Calculated properties

formula; symmetry; case; functional; remark; result
Ni2Al3; P-3m1; randomly placed Al atoms on Ni sites, 6.0 per 100 lattice sites, or 15% of the Ni sites; DFT (PBEsol); -; "RMS atomic displacement from lattice sites 0.15 Å; largest principal strain against the perfect crystal at equal volume (in any cell, uncertain by up to 2 points) 0.6 %"
hexagonal WC; P-6m2, No. 187; random substitution of carbon by boron, defect-to-lattice-site ratio 2.9:100, corresponding to 6% of the carbon positions; DFT (PBEsol); -; "RMS atomic displacement from lattice sites 0.01 Å; largest principal strain against the perfect crystal at equal volume (in any cell, uncertain by up to 2 points) 0.1 %"
cubic TiC; Fm-3m, No. 225; random substitution of carbon by chlorine, defect-to-lattice-site ratio 2.9:100, corresponding to 6% of the carbon positions; DFT (PBEsol); -; "RMS atomic displacement from lattice sites 0.09 Å; largest principal strain against the perfect crystal at equal volume (in any cell, uncertain by up to 2 points) 0.1 %"
hexagonal Ru; P63/mmc, No. 194; random substitution of ruthenium by phosphorus, defect-to-lattice-site ratio 3.1:100; DFT (PBEsol); -; "RMS atomic displacement from lattice sites 0.04 Å; largest principal strain against the perfect crystal at equal volume (in any cell, uncertain by up to 2 points) 0.2 %"
orthorhombic NiSi; Pnma, No. 62; carbon atoms inserted at random interstitial positions, 12.0 defects/100 lattice sites, MLIP-chosen starting site; DFT (PBEsol); "the interstitials may not be on their most stable site; the lattice partly rebuilt itself on relaxing; a cell changed shape, which a film might not allow"; "RMS atomic displacement from lattice sites 0.49 Å; largest principal strain against the perfect crystal at equal volume (in any cell, uncertain by up to 2 points) 3.5 %; average interstitial–Si coordination number 3.2; average interstitial–Ni coordination number 2.1"
tetragonal CuAl2; I4/mcm, No. 140; Cu lattice sites left vacant at random, defect-to-lattice-site ratio 11.9:100, corresponding to 36% of the copper positions; DFT (PBEsol); a cell changed shape, which a film might not allow; "RMS atomic displacement from lattice sites 0.15 Å; largest principal strain against the perfect crystal at equal volume (in any cell, uncertain by up to 2 points) 5.6 %"
cubic Rh; Fm-3m, No. 225; boron atoms inserted at random interstitial positions, defect-to-lattice-site ratio 5.8:100; DFT (PBEsol); -; "RMS atomic displacement from lattice sites 0.08 Å; largest principal strain against the perfect crystal at equal volume (in any cell, uncertain by up to 2 points) 0.1 %; average interstitial–Rh coordination number 6"
tetragonal MoSi2; I4/mmm, No. 139; random substitution of silicon by germanium, defect-to-lattice-site ratio 12.2:100, corresponding to 18% of the silicon positions; DFT (PBEsol); -; "RMS atomic displacement from lattice sites 0.03 Å; largest principal strain against the perfect crystal at equal volume (in any cell, uncertain by up to 2 points) 0.2 %"
hexagonal Ti; P63/mmc, No. 194; carbon atoms inserted at random interstitial positions, defect-to-lattice-site ratio 3.1:100; DFT (PBEsol); -; "RMS atomic displacement from lattice sites 0.04 Å; largest principal strain against the perfect crystal at equal volume (in any cell, uncertain by up to 2 points) 0.2 %; average interstitial–Ti coordination number 6"
cubic RuSi; Pm-3m, No. 221; oxygen atoms inserted at random interstitial positions, defect-to-lattice-site ratio 11.8:100; DFT (PBEsol); "many defects may have changed form on relaxing; a cell changed shape, which a film might not allow"; "RMS atomic displacement from lattice sites 0.37 Å; largest principal strain against the perfect crystal at equal volume (in any cell, uncertain by up to 2 points) 3.5 %; average interstitial–Si coordination number 2; average interstitial–Ru coordination number 2"
cubic IrAl; Pm-3m, No. 221; oxygen atoms inserted at random interstitial positions, defect-to-lattice-site ratio 2.8:100; DFT (PBEsol); -; "RMS atomic displacement from lattice sites 0.13 Å; largest principal strain against the perfect crystal at equal volume (in any cell, uncertain by up to 2 points) 1.9 %; average interstitial–Al coordination number 2.1; average interstitial–Ir coordination number 2"
IrSi; Pnma; randomly placed Ir vacancies, 6.0 per 100 lattice sites, or 12% of the Ir sites; DFT (PBEsol); part may come from the host's own distortion; "RMS atomic displacement from lattice sites 0.16 Å; largest principal strain against the perfect crystal at equal volume (in any cell, uncertain by up to 2 points) 2.1 %"
tetragonal WSi2; I4/mmm, No. 139; carbon atoms inserted at random interstitial positions, defect-to-lattice-site ratio 5.8:100; DFT (PBEsol); the interstitials may not be on their most stable site; "RMS atomic displacement from lattice sites 0.15 Å; largest principal strain against the perfect crystal at equal volume (in any cell, uncertain by up to 2 points) 2.4 %; average interstitial–Si coordination number 3; average interstitial–W coordination number 2"
W; Im-3m; randomly placed P atoms on W sites, 6.0 per 100 lattice sites; DFT (PBEsol); -; "RMS atomic displacement from lattice sites 0.05 Å; largest principal strain against the perfect crystal at equal volume (in any cell, uncertain by up to 2 points) 0.2 %"
cubic HfN; Fm-3m, No. 225; random substitution of hafnium by titanium, defect-to-lattice-site ratio 12.0:100, corresponding to 24% of the hafnium positions; DFT (PBEsol); -; "RMS atomic displacement from lattice sites 0.04 Å; largest principal strain against the perfect crystal at equal volume (in any cell, uncertain by up to 2 points) 0.2 %"
trigonal Pd2Al3; P-3m1, No. 164; random substitution of aluminum by palladium, defect-to-lattice-site ratio 6.0:100, corresponding to 10% of the aluminum positions; DFT (PBEsol); -; "RMS atomic displacement from lattice sites 0.16 Å; largest principal strain against the perfect crystal at equal volume (in any cell, uncertain by up to 2 points) 1.1 %"
cubic NiAl; Pm-3m, No. 221; chemical (antisite) disorder, S_LRO = 0.91, versus 1 for the ordered crystal and 0 for random site occupancy; DFT (PBEsol); -; "RMS atomic displacement from lattice sites 0.09 Å; largest principal strain against the perfect crystal at equal volume (in any cell, uncertain by up to 2 points) 0.5 %"
orthorhombic TiSi2; Fddd, No. 70; random substitution of silicon by carbon, defect-to-lattice-site ratio 11.9:100, corresponding to 18% of the silicon positions; DFT (PBEsol); the lattice partly rebuilt itself on relaxing; "RMS atomic displacement from lattice sites 0.49 Å; largest principal strain against the perfect crystal at equal volume (in any cell, uncertain by up to 2 points) 1.5 %"
cubic Mo; Im-3m, No. 229; random substitution of molybdenum by phosphorus, defect-to-lattice-site ratio 3.0:100; DFT (PBEsol); -; "RMS atomic displacement from lattice sites 0.02 Å; largest principal strain against the perfect crystal at equal volume (in any cell, uncertain by up to 2 points) 0.1 %"
tetragonal Ru2Al3; I4/mmm, No. 139; Al lattice sites left vacant at random, defect-to-lattice-site ratio 12.0:100, corresponding to 20% of the aluminum positions; DFT (PBEsol); "the lattice partly rebuilt itself on relaxing; a cell changed shape, which a film might not allow; not fully relaxed"; "RMS atomic displacement from lattice sites 0.54 Å; largest principal strain against the perfect crystal at equal volume (in any cell, uncertain by up to 2 points) 9.6 %"
ScAl; Pm-3m; randomly placed Al atoms on Sc sites, 6.1 per 100 lattice sites, or 12% of the Sc sites; DFT (PBEsol); "many defects may have changed form on relaxing; a cell changed shape, which a film might not allow"; "RMS atomic displacement from lattice sites 0.31 Å; largest principal strain against the perfect crystal at equal volume (in any cell, uncertain by up to 2 points) 8.0 %"
cubic OsSi; Pm-3m, No. 221; Si lattice sites left vacant at random, defect-to-lattice-site ratio 6.1:100, corresponding to 12% of the silicon positions; DFT (PBEsol); -; "RMS atomic displacement from lattice sites 0.07 Å; largest principal strain against the perfect crystal at equal volume (in any cell, uncertain by up to 2 points) 0.2 %"
tetragonal Mo2N; I41/amd, No. 141; Mo lattice sites left vacant at random, defect-to-lattice-site ratio 12.0:100, corresponding to 18% of the molybdenum positions; DFT (PBEsol); "the perfect host distorts too; even the perfect host changes shape in PBEsol, so it may not keep this structure"; "RMS atomic displacement from lattice sites 0.14 Å; largest principal strain against the perfect crystal at equal volume (in any cell, uncertain by up to 2 points) 1.2 %"
cubic LiAl; Fd-3m, No. 227; Li lattice sites left vacant at random, defect-to-lattice-site ratio 6.2:100, corresponding to 12% of the lithium positions; DFT (PBEsol); -; "RMS atomic displacement from lattice sites 0.11 Å; largest principal strain against the perfect crystal at equal volume (in any cell, uncertain by up to 2 points) 0.2 %"